Calculated properties

Si0.5Ge0.5(100)-2×1:H (one per dimer atom) + O (1.6 per nm²), recoil ejection of SiHO from the surface, kick along the outward normal to the group SiHO as a whole with ligands that it shared with its neighbours, which has 2 Si-Ge and 1 O-Si bonds to the surface and whose Si lies 1.36 Å below the highest atom, 1.22 nm² cell at 0 K, one trajectory after a recoil of 10.34 eV | r2SCAN molecular dynamics | force pulling the SiHO fragment back toward the surface at 8.19 fs: 5.28 eV/Å | force pulling the SiHO fragment back toward the surface at 17.11 fs: 5.17 eV/Å | force pulling the SiHO fragment back toward the surface at 29.11 fs: 2.87 eV/Å | force pulling the SiHO fragment back toward the surface at 42.61 fs: 1.34 eV/Å | force pulling the SiHO fragment back toward the surface at 57.61 fs: 1.24 eV/Å | force pulling the SiHO fragment back toward the surface at 74.11 fs: 0.81 eV/Å